Task: estimate the LAK on r²SCAN geometries result for an In atom (bonded to 5 O and 1 H; to 6 O without the defect; 2.03 Å from the defect) at an O vacancy holding one H (charge +1; as H on metal; the missing O was bonded to 2 In, 1 Ga and 1 Zn; nearest metals In at 2.0 Å, Zn at 2.1 Å, In at 2.4 Å, Ga at 3.0 Å and Ga at 3.3 Å) in amorphous In-Ga-Zn-O (In:Ga:Zn = 1:3:2) (remark: such values missed their lab check, which had only other elements; a learned potential made the glass).
Answer: ¹¹⁵In C_Q 148 MHz